First-principles data

compound, space group, system, method, cell volume per atom [Å^3/atom]
GeNiTi, "Pnma, No. 62", +2% strain applied along the [010] axis, vdW-DF2, 15.1